First-principles data

| formula | space group | system | functional | separation between the conduction band edge and the lowest unoccupied d state (G0W0+SOC, r2SCAN+U starting point) [eV] |
|---|---|---|---|---|
| cubic Ni₄CoGeO₈ | F4̄3m | start: r²SCAN+U | spin-polarised G0W0@r2SCAN+U (with r2SCAN+U's spin-orbit coupling added) | 0.00 |
| monoclinic copper cadmium oxide Cu₂Cd₃O₅ | C2/c | start: r²SCAN+U | spin-polarised G0W0@r2SCAN+U (with r2SCAN+U's spin-orbit coupling added) | 1.81 |